First-principles data

[r²SCAN+rVV10] vacancy-compensated Y-doped HfO₂ (monoclinic, P21/c) with 18.8% Y on cation sites and 4.69% vacancies on O sites, stress-free, Hf₂₆Y₆O₆₁ SQS supercell, one configuration: mean Born effective charge of Y = 3.88 e, mean Born effective charge of Hf = 5.03 e, mean Born effective charge of O = -2.52 e
[r²SCAN+rVV10] t-Hf₀.₅Zr₀.₅O₂:Y (P42/nmc) with 6.25% Y on the cation sublattice and 1.56% charge-compensating V_O on the O sublattice, ε_xx = ε_yy = -3% referred to the polar phase's (001) plane, this phase's own lowest-energy orientation, one SQS realization, Hf₁₅Zr₁₅Y₂O₆₃: mean Born effective charge of Y = 3.98 e, mean Born effective charge of Hf = 5.29 e, mean Born effective charge of Zr = 5.40 e, mean Born effective charge of O = -2.67 e